DFT results

compound; space group; theory; permittivity at 633 nm (ε1); permittivity at 633 nm (ε2)
Ca5Pt2Sb; I4/mcm; r2SCAN; 3.2; 9.2
YPdPtZn; R3m; r2SCAN; -3.6; 12
Y3Ir2PdIn2Sn; Amm2; r2SCAN; 0.66; 16
LiV4Ru5; P4/mmm; r2SCAN; 9.5; 44